First-principles data

We ran r2SCAN on trigonal Ag2InAlO4 (#164) and found that its calculated density is 6.816 g/cm3, its average distance from each atom to its closest neighbor is 2.057 Å, its cell length a is 3.073 Å, its lattice parameter c is 12.56 Å and its avg. NN distance at the Al site (6 neighbors) is 1.991 Å.